Simulation summary

With Boltzmann equation in PET-MAD, on a structure that the potential relaxed and DFT didn't, we obtain for Ag₂BeO₄Si (C222) (temperature: 300) a mean lattice thermal conductivity κ_L at 300 K (BTE, machine learning potential) of 26.27 W/(m·K), a lattice thermal conductivity (LTC) along the highest-LTC direction, MLFF-based BTE, 300 K of 34.06 W/(m·K), a phonon thermal conductivity κ_ph in the direction where it is lowest, from the Boltzmann equation with an ML potential at 300 K of 11.06 W/(m·K), a ratio of maximum to minimum directional lattice thermal conductivity at 300 K from the Boltzmann transport equation with a machine learning interatomic potential of 3.08, an average lattice thermal conductivity without isotope scattering at 300 K from the Boltzmann transport equation with a machine-learned interatomic potential of 26.47 W/(m·K) and a mean frequency-normalised phonon linewidth at 300 K from MLIP-based Boltzmann transport of 1.0 %.

Calculations on CK₂MoO₆ (C2) with PBEsol yield a crystallographic density D_x of 2.52 g/cc.

Calculations on CaYSn₆ intermetallic (Fm-3m) with isotropic Eliashberg theory in PBEsol yield a superconducting transition temperature from isotropic Eliashberg theory of 3.0 K.

Calculations on Na₃VPt₄ intermetallic (I-43m) (wavelength: 633, thickness: 10) with PBE, for the best-conducting or the mean polarisation yield a lowest plasmon resonance energy (max-conductivity or avg. polarization) of 8.53 eV.

Calculations on NaLi₂Bi₃ intermetallic (P-3m1) with r2SCAN yield a magnetic moment of 0.00 μB per atom.

With r²SCAN, of the electrons alone, we obtain for Br₂HfI₄Rb₂ (I4/mmm) an optical refractive index of 1.887.

With r²SCAN+rVV10, we obtain for Cl₆Cs₂GeMg (Fm-3m) a magnetic moment of 0.00 μB per atom.

With LDA, we obtain for lithium niobium oxide (Li₃NbO₄) (Pmmn) a magnetic moment of 0.00 μB per atom.